First-principles data

According to B3LYP-D4/C-PCM, the second transition state in the aqueous cleavage of the Hf-O bond of Hf(OH)3-OTi(OH)3 (a cluster model of doped or mixed HfO2) by HF2⁻ (3 further explicit waters, etchant at 1 mol/L, a path on which the metal first binds the new group; at this point: Hf-F forms) has a Hf-F distance (forming bond) of 2.789 Å.
At the ωB97X-D3(BJ) level, Hf(CH3)3F + Al(CH3)3 → Hf(CH3)4 + Al(CH3)2F (gas-phase ligand exchange) shows a Hf-F distance (reacting bond in the first reactant) of 1.91 Å, a Hf-F Mayer bond order (reacting bond in the first reactant) of 0.98, a Hirshfeld charge on the Hf in the first reactant of 0.84 e, a Al-C distance (reacting bond in the second reactant) of 1.96 Å, a Al-C Mayer bond order (reacting bond in the second reactant) of 1.05 and a Hirshfeld charge on the Al in the second reactant of 0.59 e.
At the ωB97X-D3(BJ) level, HfF4 + BCl3 → HfClF3 + BCl2F (gas-phase ligand exchange) shows a Hf-F distance (reacting bond in the first reactant) of 1.90 Å, a Hf-F Mayer bond order (reacting bond in the first reactant) of 0.98, a Hirshfeld charge on the Hf in the first reactant of 1.07 e, a B-Cl distance (reacting bond in the second reactant) of 1.74 Å, a B-Cl Mayer bond order (reacting bond in the second reactant) of 1.33 and a Hirshfeld charge on the B in the second reactant of 0.16 e.